Computed values

| Crystal | System | Functional | Remark | Result |
|---|---|---|---|---|
| perovskite SrZrO3 with 1 substitutional Ca_Zr and 1 V_O in 8 formula units | most stable configuration found, fully relaxed cell, P1 symmetry | r²SCAN+rVV10 | not checked against measurements | share of O in the valence band edge 0.93; share of O in the conduction band edge 0.31; share of Sr in the conduction band edge 0.31; share of Zr in the conduction band edge 0.21; share of Ca in the conduction band edge 0.18 |
| rocksalt-structured MgO/ZnO superlattice with (001) interfaces | sublayers of 2 and 1 cation planes, respectively, stress-free I4/mmm structure | r²SCAN+rVV10 | not checked against measurements | share of O in the valence band edge 0.67; share of Zn in the valence band edge 0.33; share of Zn in the conduction band edge 0.46; share of O in the conduction band edge 0.41; share of Mg in the conduction band edge 0.12 |
| GdScO3 crystallized in a perovskite lattice | biaxially strained (110) film, ε = +2%, Pnma structure | r²SCAN+rVV10 | not checked against measurements; 4f levels left out | share of O in the valence band edge 0.93; share of Gd in the valence band edge 0.06; share of Sc in the conduction band edge 0.79; share of Gd in the conduction band edge 0.15; share of O in the conduction band edge 0.06 |